Relaxed structures from a DFT study of RuCp2 adsorbed on bare Ir(111)

They can include metastable forms and reference structures, such as a clean host or a free molecule. Learned potentials proposed many of the starting structures, and made any amorphous part.

A slab (C10H10Ir64Ru), relaxed in r2SCAN+rVV10 with the first 32 atoms held:
85
Lattice="10.8437 0 0 -5.4218 9.3909 0 0 0 28" pbc="T T F"
Ir 0 1.565 5
Ir 2.711 1.565 5
Ir 5.422 1.565 5
Ir 8.133 1.565 5
Ir -1.355 3.913 5
Ir 1.355 3.913 5
Ir 4.066 3.913 5
Ir 6.777 3.913 5
Ir -2.711 6.261 5
Ir 0 6.261 5
Ir 2.711 6.261 5
Ir 5.422 6.261 5
Ir -4.066 8.608 5
Ir -1.355 8.608 5
Ir 1.355 8.608 5
Ir 4.066 8.608 5
Ir 1.355 0.783 7.213
Ir 4.066 0.783 7.213
Ir 6.777 0.783 7.213
Ir 9.488 0.783 7.213
Ir 0 3.13 7.213
Ir 2.711 3.13 7.213
Ir 5.422 3.13 7.213
Ir 8.133 3.13 7.213
Ir -1.355 5.478 7.213
Ir 1.355 5.478 7.213
Ir 4.066 5.478 7.213
Ir 6.777 5.478 7.213
Ir -2.711 7.826 7.213
Ir 0 7.826 7.213
Ir 2.711 7.826 7.213
Ir 5.422 7.826 7.213
Ir -1.341 2.346 9.383
Ir 1.372 2.35 9.394
Ir 4.075 2.344 9.396
Ir 6.785 2.339 9.384
Ir -2.702 4.695 9.392
Ir 0.018 4.694 9.409
Ir 2.714 4.707 9.399
Ir 5.42 4.692 9.4
Ir -1.335 7.038 9.406
Ir 1.342 7.05 9.416
Ir 4.055 7.035 9.405
Ir 6.779 7.035 9.395
Ir -5.411 9.388 9.392
Ir -2.688 9.379 9.395
Ir 0.001 9.377 9.41
Ir 2.701 9.379 9.411
Ir 5.43 1.603 11.546
Ir 4.117 8.623 11.549
Ir 2.724 1.539 11.552
Ir 0.014 1.572 11.564
Ir 8.159 1.585 11.555
Ir -1.361 3.895 11.561
Ir 1.351 3.884 11.621
Ir 4.063 3.909 11.595
Ir 6.789 3.906 11.568
Ir -2.74 6.244 11.559
Ir -0.029 6.229 11.602
Ir 2.732 6.263 11.587
Ir 5.439 6.265 11.574
Ir -4.049 8.603 11.563
Ir -1.351 8.581 11.677
Ir 1.43 8.643 11.72
C -0.607 8.065 13.646
Ru 2.756 5.004 13.732
C -0.052 6.65 13.661
C 0.593 8.928 13.722
C 1.775 8.136 13.824
H 5.961 0.578 14.024
H 4.371 2.505 14.121
H -0.677 5.911 14.161
C 1.388 6.723 14.152
H 2.711 8.55 14.183
H -1.446 8.293 14.308
H 1.738 2.37 14.612
C 3.794 3.23 14.673
C 2.402 3.156 14.941
H 5.294 4.833 15.102
C 4.282 4.468 15.193
H 1.38 6.672 15.251
C 2.028 4.314 15.679
C 3.198 5.127 15.848
H 1.033 4.537 16.031
H 3.255 6.074 16.361

A slab (C10H10Ir64Ru), relaxed in r2SCAN+rVV10 with the first 32 atoms held:
85
Lattice="10.8437 0 0 -5.4218 9.3909 0 0 0 28" pbc="T T F"
Ir 0 1.565 5
Ir 2.711 1.565 5
Ir 5.422 1.565 5
Ir 8.133 1.565 5
Ir -1.355 3.913 5
Ir 1.355 3.913 5
Ir 4.066 3.913 5
Ir 6.777 3.913 5
Ir -2.711 6.261 5
Ir 0 6.261 5
Ir 2.711 6.261 5
Ir 5.422 6.261 5
Ir -4.066 8.608 5
Ir -1.355 8.608 5
Ir 1.355 8.608 5
Ir 4.066 8.608 5
Ir 1.355 0.783 7.213
Ir 4.066 0.783 7.213
Ir 6.777 0.783 7.213
Ir 9.488 0.783 7.213
Ir 0 3.13 7.213
Ir 2.711 3.13 7.213
Ir 5.422 3.13 7.213
Ir 8.133 3.13 7.213
Ir -1.355 5.478 7.213
Ir 1.355 5.478 7.213
Ir 4.066 5.478 7.213
Ir 6.777 5.478 7.213
Ir -2.711 7.826 7.213
Ir 0 7.826 7.213
Ir 2.711 7.826 7.213
Ir 5.422 7.826 7.213
Ir 0.01 0.002 9.382
Ir 2.716 0.005 9.394
Ir 5.42 0.015 9.399
Ir 8.135 -0.001 9.381
Ir -1.348 2.346 9.387
Ir 1.388 2.33 9.404
Ir 6.764 2.346 9.395
Ir 4.064 2.353 9.434
Ir 0.031 4.68 9.407
Ir 2.719 4.673 9.412
Ir 5.408 4.678 9.408
Ir 8.132 4.686 9.387
Ir -4.062 7.038 9.383
Ir -1.331 7.048 9.409
Ir 1.375 7.031 9.403
Ir 4.076 7.032 9.382
Ir 1.368 8.625 11.548
Ir -0.029 1.562 11.55
Ir 5.448 1.59 11.632
Ir 8.142 1.56 11.558
Ir -1.374 3.911 11.562
Ir 1.304 3.892 11.607
Ir 6.802 3.928 11.554
Ir -2.713 6.257 11.565
Ir -0.005 6.253 11.572
Ir 2.726 6.313 11.576
Ir 5.444 6.275 11.558
Ir -4.09 8.587 11.554
Ir -1.363 8.572 11.551
Ir 4.065 8.607 11.553
Ir 2.668 1.536 11.718
Ir 4.092 3.967 11.789
C 4.879 1.83 13.639
C 3.64 1.013 13.655
Ru 2.121 5.086 13.703
C 2.488 1.851 13.84
C 4.391 3.252 13.79
H -1.769 9.343 13.905
H 1.077 7.902 14.028
H 1.549 1.46 14.217
H 5.7 1.508 14.282
C 2.982 3.192 14.299
H 5.065 3.93 14.31
C 1.356 7.038 14.618
H -0.549 5.857 14.677
C 0.492 5.949 14.951
H 3.516 7.406 15.02
C 2.644 6.784 15.152
H 2.935 3.2 15.394
C 1.247 5.034 15.732
C 2.582 5.548 15.842
H 0.88 4.106 16.141
H 3.405 5.082 16.362

A slab (C10H10Ir64Ru), relaxed in rev-vdW-DF2 with the first 32 atoms held:
85
Lattice="10.9141 0 0 -5.4571 9.4519 0 0 0 28.182" pbc="T T F"
Ir 0 1.575 5.033
Ir 2.729 1.575 5.033
Ir 5.457 1.575 5.033
Ir 8.186 1.575 5.033
Ir -1.364 3.938 5.033
Ir 1.364 3.938 5.033
Ir 4.092 3.938 5.033
Ir 6.821 3.938 5.033
Ir -2.729 6.302 5.033
Ir 0 6.302 5.033
Ir 2.729 6.302 5.033
Ir 5.457 6.302 5.033
Ir -4.092 8.664 5.033
Ir -1.364 8.664 5.033
Ir 1.364 8.664 5.033
Ir 4.092 8.664 5.033
Ir 1.364 0.788 7.26
Ir 4.092 0.788 7.26
Ir 6.821 0.788 7.26
Ir 9.55 0.788 7.26
Ir 0 3.15 7.26
Ir 2.729 3.15 7.26
Ir 5.457 3.15 7.26
Ir 8.186 3.15 7.26
Ir -1.364 5.514 7.26
Ir 1.364 5.514 7.26
Ir 4.092 5.514 7.26
Ir 6.821 5.514 7.26
Ir -2.729 7.877 7.26
Ir 0 7.877 7.26
Ir 2.729 7.877 7.26
Ir 5.457 7.877 7.26
Ir 0.009 0.002 9.443
Ir 8.187 0.001 9.442
Ir -1.358 2.361 9.448
Ir 8.184 4.717 9.447
Ir -4.089 7.084 9.444
Ir 4.102 7.078 9.444
Ir 2.733 0.006 9.456
Ir 5.454 0.016 9.46
Ir 1.397 2.347 9.468
Ir 4.089 2.369 9.497
Ir 6.807 2.362 9.456
Ir 0.029 4.711 9.467
Ir 2.735 4.704 9.472
Ir 5.441 4.709 9.471
Ir -1.342 7.092 9.465
Ir 1.384 7.077 9.463
Ir -0.029 1.572 11.626
Ir 8.194 1.571 11.634
Ir -1.384 3.936 11.637
Ir 6.846 3.953 11.63
Ir -2.73 6.298 11.64
Ir -0.005 6.295 11.645
Ir 5.48 6.317 11.634
Ir 2.744 6.355 11.65
Ir -4.117 8.644 11.63
Ir -1.371 8.626 11.624
Ir 1.375 8.681 11.622
Ir 4.091 8.664 11.629
Ir 5.483 1.599 11.703
Ir 1.307 3.916 11.688
Ir 2.686 1.547 11.793
Ir 4.118 3.994 11.872
C 3.663 1.019 13.74
C 4.91 1.83 13.72
Ru 2.147 5.103 13.781
C 2.513 1.869 13.926
C 4.434 3.257 13.875
H -1.788 9.404 13.999
H 1.099 7.932 14.113
H 1.566 1.485 14.311
H 5.739 1.498 14.363
C 3.022 3.209 14.383
H 5.121 3.935 14.396
C 1.379 7.06 14.705
H -0.539 5.878 14.767
C 0.51 5.968 15.04
H 3.549 7.433 15.117
C 2.671 6.804 15.244
H 2.975 3.22 15.486
C 1.268 5.047 15.819
C 2.607 5.564 15.935
H 0.897 4.114 16.234
H 3.435 5.097 16.462

A slab (C10H10Ir64Ru), relaxed in vdW-DF2 with the first 32 atoms held:
85
Lattice="11.2731 0 0 -5.6365 9.7628 0 0 0 29.1088" pbc="T T F"
Ir 0 1.627 5.198
Ir 2.818 1.627 5.198
Ir 5.637 1.627 5.198
Ir 8.455 1.627 5.198
Ir -1.409 4.068 5.198
Ir 1.409 4.068 5.198
Ir 4.227 4.068 5.198
Ir 7.045 4.068 5.198
Ir -2.818 6.509 5.198
Ir 0 6.509 5.198
Ir 2.818 6.509 5.198
Ir 5.637 6.509 5.198
Ir -4.227 8.949 5.198
Ir -1.409 8.949 5.198
Ir 1.409 8.949 5.198
Ir 4.227 8.949 5.198
Ir 1.409 0.814 7.499
Ir 4.227 0.814 7.499
Ir 7.045 0.814 7.499
Ir 9.864 0.814 7.499
Ir 0 3.254 7.499
Ir 2.818 3.254 7.499
Ir 5.637 3.254 7.499
Ir 8.455 3.254 7.499
Ir -1.409 5.695 7.499
Ir 1.409 5.695 7.499
Ir 4.227 5.695 7.499
Ir 7.045 5.695 7.499
Ir -2.818 8.136 7.499
Ir 0 8.136 7.499
Ir 2.818 8.136 7.499
Ir 5.637 8.136 7.499
Ir 0.007 0.006 9.748
Ir 8.455 0.001 9.744
Ir 8.45 4.87 9.75
Ir 7.043 7.319 9.746
Ir 2.821 0.017 9.765
Ir 5.631 0.023 9.765
Ir -1.4 2.439 9.751
Ir 1.457 2.431 9.801
Ir 4.226 2.448 9.806
Ir 7.025 2.437 9.761
Ir 0.037 4.862 9.769
Ir 2.829 4.856 9.78
Ir 5.615 4.861 9.778
Ir -1.39 7.328 9.753
Ir 1.435 7.304 9.773
Ir 4.232 7.305 9.753
Ir -0.037 1.621 12.013
Ir 8.463 1.619 12.012
Ir -1.432 4.066 12.012
Ir 7.074 4.085 12.004
Ir -2.824 6.505 12.013
Ir -0.031 6.519 11.997
Ir 5.663 6.529 12.015
Ir -4.253 8.927 12.011
Ir -1.421 8.897 11.982
Ir 4.219 8.946 12.011
Ir 1.421 8.966 11.998
Ir 5.662 1.653 12.1
Ir 1.317 4.044 12.115
Ir 2.833 6.557 12.055
Ir 2.762 1.59 12.232
Ir 4.279 4.144 12.324
C 5.077 1.896 14.176
Ru 2.261 5.196 14.224
C 3.821 1.098 14.258
C 4.629 3.336 14.355
H 3.823 0.036 14.476
C 2.692 1.95 14.465
H 0.98 8.006 14.657
H 5.923 1.556 14.775
H 1.75 1.583 14.854
C 3.216 3.308 14.874
H 5.328 3.995 14.862
C 1.302 7.159 15.24
H -0.521 5.848 15.265
C 0.504 6.009 15.558
H 3.415 7.688 15.745
C 2.591 6.999 15.833
H 3.167 3.381 15.964
C 1.307 5.139 16.35
C 2.599 5.757 16.518
H 0.993 4.193 16.761
H 3.431 5.348 17.068
